First-principles data

At the rev-vdW-DF2 level, a sheet of HfPtSeSTe2 (remark: doubtful: it includes the strain energy of another functional's geometry) shows an energy of mixing from HfPtS2Te2 and HfPtSe2Te2 as such sheets of -25.47 meV/atom.